{"formula": "ZrTiMo", "sg": "I4mm", "xc": "DFT (LDA)", "near-Fermi-level density of states (DOS, window half-width ≈ 0.2 eV) [states/eV per atom]": 1.532, "average Fermi velocity [10⁵ m/s]": 2.418}
{"formula": "Li4HfS4 (lithium hafnium sulfide)", "sg": "I-42m, no. 121", "xc": "OFR2", "electron effective mass m* [m0]": 0.71}
{"formula": "Ru3ZrSi2", "sg": "P-3m1", "xc": "DFT (PBEsol)", "formation energy per atom [eV per atom]": -0.73}
{"formula": "HgB2C8N8", "sg": "P-3m1, no. 164", "case": "-3% biaxial strain in the (0001) plane", "xc": "r2SCAN+D3(BJ)", "strain energy per atom [meV atom⁻¹]": 3.656, "direction-averaged in-plane stress σ_ip (positive for tension) [GPa]": -1.167}